Simulation summary

When a free-standing HfO2 slab (parent phase: cubic Fm-3m, orientation: (111), cation layers: 5) (at +1.5% biaxial strain, bare, held to its symmetry) is calculated with r2SCAN+rVV10 (remark: not checked against measurements; keeps its phase only while its symmetry is held), the ECoN in cation layer 1 from the surface (mean of both sides) is 6.9, the ECoN in cation layer 2 from the surface (mean of both sides) is 7.9 and the ECoN in cation layer 3 from the surface (mean of both sides) is 8.0.